r2SCAN, of the electrons alone, at long wavelengths gives Bi2TeS2 [#160] a birefringence of 0.938 and a refractive index of 3.870.
DFT (r2SCAN) predicts that Sr3Sn2O7 [#63] has a density of 5.96 g/cm³, an energy above competing phases of 1 meV/atom and a cohesive energy of 5.20 eV/atom.